Calculated properties

Neutral V_Sr in Sr3Pd4As4 in Pmmm, #47 (Sr-rich) was studied in r²SCAN, where its formation energy equals 4.06 eV.

Within r²SCAN, the (001) surface plane of Dy2ThGa4 in Immm, #71 (remark: on (001), with the saddle 0.55 eV below the gas) is found to have a barrier to splitting gaseous H2O in r2SCAN of 0.00 eV.

Within r²SCAN+U, the (101) surface plane of double perovskite Mn2CrSbO6 is found to have an adsorption energy of H on an anion of -1.17 eV.

Within r²SCAN, the (111) surface plane of RhInSb in Cmce, #64 is found to have an adsorption energy of whole H2O in r2SCAN of -0.49 eV.